| Crystal | Space group | Theory | States at Fermi level with spin-orbit coupling [per eV per atom] |
|---|---|---|---|
| Au1 Rh1 V1 | Cmcm | DFT (r2SCAN) | 0.60 |